Calculated properties

Sr2Mg3O5 (strontium magnesium oxide) (Immm), -0.8% uniaxial strain along [001] / HISS (remark: without LO-TO splitting) / top zone-centre optical mode: 645 cm-1
intermetallic PdZn2 (P-3m1) / r2SCAN (remark: without LO-TO splitting) / top zone-centre optical mode: 197 cm-1
Pb2GeSiO8 (C2/m) / SevenNet-0+D3(BJ) (machine-learned potential) (remark: without LO-TO splitting) / top zone-centre optical mode: 775 cm-1
Ti2HgCl4 (titanium mercury chloride) (C2/m), at 2 GPa / rVV10 (remark: without LO-TO splitting) / top zone-centre optical mode: 386 cm-1
Cu4LiI5 (R-3m) / PET-OMat-S (machine-learned potential) (remark: without LO-TO splitting) / top zone-centre optical mode: 254 cm-1
rubidium tetrabromopalladate (I4/mmm) / r2SCAN (remark: without LO-TO splitting) / top zone-centre optical mode: 242 cm-1
BaNiPF (P4/nmm), +1.6% biaxial strain in the (001) plane / PBEsol (remark: without LO-TO splitting) / top zone-centre optical mode: 326 cm-1
Bi2Si2O7 (C2/m), at 12 GPa / r2SCAN+D3(BJ) (remark: without LO-TO splitting) / top zone-centre optical mode: 1013 cm-1